Computed values

compound  space group  theory  calculated band gap [eV]
Sc6FePb2  P-62m  PBEsol  0.00